formula, space group, theory, electron band mass [m0]
Hf₂ZrTiO₈, I4̄, PBEsol, 2.90
MgHgZn₂S₄, Pm, r2SCAN, 0.17
ZnCdIn₄O₈, F4̄3m, LDA, 0.17
Lu₂Si₄TaNbO₁₆, P4̄m2, PBE, 1.95